DFT results

At the DFT-PBEsol level, the trigonal TlNiGaF6(11-20) surface (P312) (7.8 Å film) shows an E_vac − E_CBM of 5.19 eV.
According to DFT-HSE06, the tetragonal RhSn4(110) surface (I41/acd) (8.9 Å film) has an electron work function of 4.31 eV.
According to DFT-r2SCAN, a neutral Mg interstitial in Mg2La3Ga9 (C2/m) (28-atom cell) has an average DOS within approximately ±0.4 eV of the Fermi level of 0.302 states/eV per atom.
At the rev-vdW-DF2 level, a Mo substitutional on Ta (MoTa) in orthorhombic TaTi3Si2Ge2 (Pmm2) (1 in 4) shows an average DOS within approximately ±0.4 eV of the Fermi level of 0.582 states/eV per atom.
According to MS-B86bl, Cr substituting for V in AlB2-type VB2 (P6/mmm) (1 in 8) has a substitutional energy of 1.49 eV.
At the DFT-PBEsol level, orthorhombic AgCuGa2Se4 (Amm2) shows a volume per atom of 22.9 Å³ per atom.
According to EV93, an ultrathin sheet of monoclinic SnGeS2Se2 (P21/m) (1 layer) (remark: doubtful) has an E_vac − E_CBM of 5.15 eV.
According to HISS, the cubic TaW(311) surface (Fd-3m) (5.8 Å film) has a calculated bandgap of 0.00 eV.